Simulation summary

[HSE06] Ga8Sb7P [F-43m]: magnetic moment = 0.00 μB per atom
[r2SCAN+DMFT at 600 K with a fixed double counting] ZrNb2C3 (zirconium niobium carbide) [P-3m1], double counting: fixed, bands: r2scan, kelvin: 600: share of the density of states projected onto magnetic ions at the poorer gap edge in dynamical mean-field theory (0 if there is no gap or a wide band sets it) = 0.00 %
[r²SCAN] TiVGaN (titanium vanadium gallium nitride) [P-3m1], (10-12) surface: E_vac − E_F = 3.66 eV
[r²SCAN] intermetallic YMn8Ga4 [I-4m2]: atomic volume = 15.9 Å^3/atom